Calculated properties

## orthorhombic La8ZnIn3 (Cmc21, no. 36)
r2SCAN meta-GGA results
cell volume per atom: 32.1 Å³/atom